SrPdZn4 in Pmma by r²SCAN → absorption of a small sphere in water (400 to 700 nm) 25 μm²/μm³, absorption of a small sphere in water (700 to 1350 nm) 3.3 μm²/μm³
Cu₂SnP in Pmmn, no. 59 by r²SCAN → absorption of a small sphere in water (400 to 700 nm) 14 μm²/μm³, absorption of a small sphere in water (700 to 1350 nm) 2.7 μm²/μm³
CeMgTl in P6̄2m, no. 189 by r²SCAN → absorption of a small sphere in water (400 to 700 nm) 17 μm²/μm³, absorption of a small sphere in water (700 to 1350 nm) 3.5 μm²/μm³
Co₃B in Pnma, no. 62 by r²SCAN → absorption of a small sphere in water (400 to 700 nm) 14 μm²/μm³, absorption of a small sphere in water (700 to 1350 nm) 4.0 μm²/μm³
CaZr₄Se₈ in R3̄m, no. 166 by r2SCAN+rVV10 → absorption of a small sphere in water (400 to 700 nm) 15 μm²/μm³, absorption of a small sphere in water (700 to 1350 nm) 8.6 μm²/μm³
MgCu8 in I4/mmm by r²SCAN → absorption of a small sphere in water (400 to 700 nm) 31 μm²/μm³, absorption of a small sphere in water (700 to 1350 nm) 0.83 μm²/μm³
Pt₃Au₇ in C2/m, no. 12 by r²SCAN → absorption of a small sphere in water (400 to 700 nm) 19 μm²/μm³, absorption of a small sphere in water (700 to 1350 nm) 4.5 μm²/μm³
Ba₂Pd₄GeSb₃ in P4̄m2, no. 115 by r²SCAN → absorption of a small sphere in water (400 to 700 nm) 29 μm²/μm³, absorption of a small sphere in water (700 to 1350 nm) 7.0 μm²/μm³
PuTe in Fm-3m by r2SCAN+rVV10 → absorption of a small sphere in water (400 to 700 nm) 16 μm²/μm³, absorption of a small sphere in water (700 to 1350 nm) 14 μm²/μm³
Pt₃B in Imm2, no. 44 by r²SCAN → absorption of a small sphere in water (400 to 700 nm) 20 μm²/μm³, absorption of a small sphere in water (700 to 1350 nm) 4.1 μm²/μm³
ScIr₆Al₅ in Immm, no. 71 by r²SCAN → absorption of a small sphere in water (400 to 700 nm) 13 μm²/μm³, absorption of a small sphere in water (700 to 1350 nm) 6.2 μm²/μm³
ordered Mg₀.₂Zn₀.₈Au in P4/mmm, no. 123 by r²SCAN → absorption of a small sphere in water (400 to 700 nm) 12 μm²/μm³, absorption of a small sphere in water (700 to 1350 nm) 2.1 μm²/μm³
Y₃Mg₇Ru in P6₃/mmc, no. 194 by r²SCAN → absorption of a small sphere in water (400 to 700 nm) 20 μm²/μm³, absorption of a small sphere in water (700 to 1350 nm) 3.7 μm²/μm³
Ba₂MgAu₃As₄ in P4̄m2, no. 115 by r²SCAN → absorption of a small sphere in water (400 to 700 nm) 14 μm²/μm³, absorption of a small sphere in water (700 to 1350 nm) 8.9 μm²/μm³
CuCoCr₄S₈ in F4̄3m, no. 216 by r²SCAN → absorption of a small sphere in water (400 to 700 nm) 8.6 μm²/μm³, absorption of a small sphere in water (700 to 1350 nm) 6.6 μm²/μm³
Ti₄NiN₂ in Cmcm, no. 63 by r²SCAN → absorption of a small sphere in water (400 to 700 nm) 14 μm²/μm³, absorption of a small sphere in water (700 to 1350 nm) 5.2 μm²/μm³
Sc₅AgAl₄ in P4/mmm, no. 123 by r²SCAN → absorption of a small sphere in water (400 to 700 nm) 16 μm²/μm³, absorption of a small sphere in water (700 to 1350 nm) 4.3 μm²/μm³
Au6In5 in Cmmm by r²SCAN → absorption of a small sphere in water (400 to 700 nm) 11 μm²/μm³, absorption of a small sphere in water (700 to 1350 nm) 1.8 μm²/μm³
MnPdCuGa in F4̄3m, no. 216 by r²SCAN → absorption of a small sphere in water (400 to 700 nm) 27 μm²/μm³, absorption of a small sphere in water (700 to 1350 nm) 5.1 μm²/μm³
Ni2IrInB in P4/mmm by r²SCAN → absorption of a small sphere in water (400 to 700 nm) 21 μm²/μm³, absorption of a small sphere in water (700 to 1350 nm) 5.4 μm²/μm³
Ca₂Au₆Zn₃ in R3̄c, no. 167 by r²SCAN → absorption of a small sphere in water (400 to 700 nm) 24 μm²/μm³, absorption of a small sphere in water (700 to 1350 nm) 5.0 μm²/μm³
Hf₂CS in R3m, no. 160 by r²SCAN → absorption of a small sphere in water (400 to 700 nm) 17 μm²/μm³, absorption of a small sphere in water (700 to 1350 nm) 5.1 μm²/μm³
Gd₃RhAl₃Ge₂ in P6̄2m, no. 189 by r²SCAN → absorption of a small sphere in water (400 to 700 nm) 11 μm²/μm³, absorption of a small sphere in water (700 to 1350 nm) 3.2 μm²/μm³
Mg₂Pd₅Si in Pbam, no. 55 by r²SCAN → absorption of a small sphere in water (400 to 700 nm) 19 μm²/μm³, absorption of a small sphere in water (700 to 1350 nm) 3.4 μm²/μm³
NbVMo in Imma, no. 74 by r²SCAN → absorption of a small sphere in water (400 to 700 nm) 8.6 μm²/μm³, absorption of a small sphere in water (700 to 1350 nm) 2.7 μm²/μm³
CuPtTe₄ in P2/m, no. 10 by r2SCAN+rVV10 → absorption of a small sphere in water (400 to 700 nm) 18 μm²/μm³, absorption of a small sphere in water (700 to 1350 nm) 3.2 μm²/μm³
Ca₂Pd₂Zn₃ in C2/m, no. 12 by r²SCAN → absorption of a small sphere in water (400 to 700 nm) 32 μm²/μm³, absorption of a small sphere in water (700 to 1350 nm) 4.3 μm²/μm³
YCu₂Zn₂ in P4/nmm, no. 129 by r²SCAN → absorption of a small sphere in water (400 to 700 nm) 32 μm²/μm³, absorption of a small sphere in water (700 to 1350 nm) 2.2 μm²/μm³
Ti2IrAl in F-43m by r²SCAN → absorption of a small sphere in water (400 to 700 nm) 9.4 μm²/μm³, absorption of a small sphere in water (700 to 1350 nm) 1.3 μm²/μm³
LaCuAs₂ in I4/mmm, no. 139 by r²SCAN → absorption of a small sphere in water (400 to 700 nm) 14 μm²/μm³, absorption of a small sphere in water (700 to 1350 nm) 6.9 μm²/μm³
ScGe₃ in Pm3̄m, no. 221 by r²SCAN → absorption of a small sphere in water (400 to 700 nm) 8.7 μm²/μm³, absorption of a small sphere in water (700 to 1350 nm) 2.3 μm²/μm³
La₂Ni₆GaSi in C2/m, no. 12 by r²SCAN → absorption of a small sphere in water (400 to 700 nm) 20 μm²/μm³, absorption of a small sphere in water (700 to 1350 nm) 4.2 μm²/μm³